| Crystal | Symmetry | System | Theory | Remark | Result |
|---|---|---|---|---|---|
| LuCuGa | P63/mmc | - | HSE | - | D(E) averaged from about 0.2 eV below to about 0.2 eV above E_F 0.361 states/eV per atom; Voigt–Reuss–Hill shear modulus 57.01 GPa; isotropic Young's modulus in the Voigt–Reuss–Hill (VRH) scheme 140.0 GPa; ν_VRH 0.228; aggregate compressional wave velocity V_P 4.185 km s⁻¹; v_t (polycrystal) 2.484 km s⁻¹ |
| YNi2Si2 | I4/mmm, tetragonal | -1% biaxial strain parallel to (110) | r2SCAN+SOC | - | D(E) averaged from about 0.2 eV below to about 0.2 eV above E_F 0.567 states/eV per atom; strain energy per atom 2.304 meV atom⁻¹; half-trace of the in-plane stress tensor (compression negative) -2.471 GPa |
| B19 MoRh | Pmma, orthorhombic | - | LDA | - | D(E) averaged from about 0.2 eV below to about 0.2 eV above E_F 0.790 states/eV per atom; ⟨v_F⟩ 5.065 10⁵ m/s |
| ZrTa2C | Cmmm, orthorhombic | -1% biaxial strain parallel to (001) | vdW-DF-cx | - | D(E) averaged from about 0.2 eV below to about 0.2 eV above E_F 0.481 states/eV per atom; ⟨v_F⟩ 3.909 10⁵ m/s; strain energy per atom 4.684 meV atom⁻¹; half-trace of the in-plane stress tensor (compression negative) -4.701 GPa |
| NiSn | P63/mmc, hexagonal | -0.75% [0001] uniaxial strain | r2SCAN+SOC | - | D(E) averaged from about 0.2 eV below to about 0.2 eV above E_F 0.492 states/eV per atom; ⟨v_F⟩ 7.442 10⁵ m/s |
| Co4AlIn2Ge | Pmmm, orthorhombic | +3% biaxial strain parallel to (001) | GGA-PBEsol | - | D(E) averaged from about 0.2 eV below to about 0.2 eV above E_F 0.552 states/eV per atom; spin polarization near the Fermi level 26.42 %; maximum local spin moment 0.633 Bohr magnetons; strain energy per atom 19.64 meV atom⁻¹; half-trace of the in-plane stress tensor (compression negative) 7.480 GPa |
| Ta6BSi2 | P-62m, hexagonal | - | LDA | - | D(E) averaged from about 0.2 eV below to about 0.2 eV above E_F 1.023 states/eV per atom |
| Ta2WNbC4 | Cmmm, orthorhombic | - | r²SCAN | - | D(E) averaged from about 0.2 eV below to about 0.2 eV above E_F 0.331 states/eV per atom |
| Ti2VSi2 | P4/mbm, tetragonal | +1% strain along the [110] axis, no transverse cell relaxation | LDA (VWN) | - | D(E) averaged from about 0.2 eV below to about 0.2 eV above E_F 0.572 states/eV per atom |
| Hf4CN3 | I4/mmm, tetragonal | - | r²SCAN | - | D(E) averaged from about 0.2 eV below to about 0.2 eV above E_F 0.245 states/eV per atom |
| InGaNAs | Pm | - | PBEsol+D3(BJ) | - | D(E) averaged from about 0.2 eV below to about 0.2 eV above E_F 0.182 states/eV per atom |
| TaNb2B6 | R-3m, rhombohedral | - | SCAN+rVV10 | - | D(E) averaged from about 0.2 eV below to about 0.2 eV above E_F 0.332 states/eV per atom |
| SrLaSi2 | Cmcm, orthorhombic | - | HISS | - | D(E) averaged from about 0.2 eV below to about 0.2 eV above E_F 0.484 states/eV per atom |
| Ti2Rh | I4/mmm, tetragonal | -1.2% biaxial strain parallel to (001) | SG4 | doubtful: the average over energy may be far from the value at the Fermi level itself, and can even change the other way | D(E) averaged from about 0.2 eV below to about 0.2 eV above E_F 0.446 states/eV per atom |
| ZrTi3Zn4 | P4mm | - | TM | - | D(E) averaged from about 0.2 eV below to about 0.2 eV above E_F 0.808 states/eV per atom |
| TiCu2Al | Fm-3m, cubic | - | optB88-vdW | - | D(E) averaged from about 0.2 eV below to about 0.2 eV above E_F 0.454 states/eV per atom; ⟨v_F⟩ 4.664 10⁵ m/s |
| TaIr5 | Cmmm | +1.5% biaxial strain in the (001) plane, other dimensions held | mBEEF | - | D(E) averaged from about 0.2 eV below to about 0.2 eV above E_F 0.594 states/eV per atom; strain energy per atom 16.48 meV atom⁻¹; half-trace of the in-plane stress tensor (compression negative) 12.16 GPa |
| ScAl2B6 | P6/mmm, hexagonal | - | rSCAN | - | D(E) averaged from about 0.2 eV below to about 0.2 eV above E_F 0.174 states/eV per atom |
| Al4NAs3 | Amm2, orthorhombic | +1.5% biaxial strain parallel to (001), zero out-of-plane strain | r²SCAN | doubtful: the average over energy may be far from the value at the Fermi level itself, and can even change the other way | D(E) averaged from about 0.2 eV below to about 0.2 eV above E_F 0.078 states/eV per atom |
| Mg2Co3Ga | R-3m, rhombohedral | +2% biaxial strain parallel to (0001) | GGA-PBEsol | - | D(E) averaged from about 0.2 eV below to about 0.2 eV above E_F 0.969 states/eV per atom; spin polarization near the Fermi level -58.72 %; maximum local spin moment 1.247 Bohr magnetons; strain energy per atom 8.541 meV atom⁻¹; half-trace of the in-plane stress tensor (compression negative) 4.747 GPa |
| Al2TaC3 | P-3m1, trigonal | - | GGA-PBEsol | - | D(E) averaged from about 0.2 eV below to about 0.2 eV above E_F 0.301 states/eV per atom; Voigt–Reuss–Hill shear modulus 114.7 GPa; isotropic Young's modulus in the Voigt–Reuss–Hill (VRH) scheme 295.0 GPa; elastic constant C11 421.4 GPa; elastic constant C12 137.5 GPa; elastic constant C13 141.3 GPa |
| WNbCSi | Pmm2, orthorhombic | keeping the WMoCSi lattice | LDA (VWN) | - | D(E) averaged from about 0.2 eV below to about 0.2 eV above E_F 0.581 states/eV per atom; ⟨v_F⟩ 3.561 10⁵ m/s |
| GaP3 | R-3m, rhombohedral | - | rSCAN | - | D(E) averaged from about 0.2 eV below to about 0.2 eV above E_F 0.117 states/eV per atom |
| Ba2ZnGa | P4/mmm, tetragonal | - | HSE | - | D(E) averaged from about 0.2 eV below to about 0.2 eV above E_F 0.632 states/eV per atom; ⟨v_F⟩ 4.455 10⁵ m/s; Voigt–Reuss–Hill shear modulus 17.05 GPa; isotropic Young's modulus in the Voigt–Reuss–Hill (VRH) scheme 40.91 GPa; elastic constant C11 46.83 GPa; elastic constant C12 7.32 GPa |
| Ru3IrNi2 | P3m1, trigonal | - | BEEF-vdW | - | D(E) averaged from about 0.2 eV below to about 0.2 eV above E_F 1.391 states/eV per atom |
| AlNb2B6 | P6/mmm, hexagonal | - | HSE | - | D(E) averaged from about 0.2 eV below to about 0.2 eV above E_F 0.208 states/eV per atom |
| Nb3Co2Cu | P-3m1, trigonal | - | r²SCAN | - | D(E) averaged from about 0.2 eV below to about 0.2 eV above E_F 0.810 states/eV per atom |
| NbTiSb | P4/nmm, tetragonal | - | HSE12s | - | D(E) averaged from about 0.2 eV below to about 0.2 eV above E_F 0.545 states/eV per atom |
| SrMgZnAl | F-43m, cubic | at p = 1.5 GPa | WC | - | D(E) averaged from about 0.2 eV below to about 0.2 eV above E_F 0.334 states/eV per atom; ⟨v_F⟩ 8.567 10⁵ m/s |
| Cr7Ge | Pm-3, cubic | -1% biaxial strain parallel to (001) | r²SCAN | - | D(E) averaged from about 0.2 eV below to about 0.2 eV above E_F 0.765 states/eV per atom; strain energy per atom 4.129 meV atom⁻¹; half-trace of the in-plane stress tensor (compression negative) -5.829 GPa |
| SrZn2 | I41/amd | - | GGA-PBEsol | - | D(E) averaged from about 0.2 eV below to about 0.2 eV above E_F 0.728 states/eV per atom; Drude plasma energy ħω_p averaged over directions 4.747 eV; free-carrier plasma energy in the ab plane 4.879 eV; Drude plasma energy ħω_p along the c axis 4.470 eV; ρ_0λ averaged over transport directions 12.78 10⁻¹⁶ Ω m²; (ρλ)_ab 12.00 10⁻¹⁶ Ω m² |
| PbGe3Si | Imm2, orthorhombic | +3% [010] uniaxial strain | mBEEF | - | D(E) averaged from about 0.2 eV below to about 0.2 eV above E_F 0.070 states/eV per atom |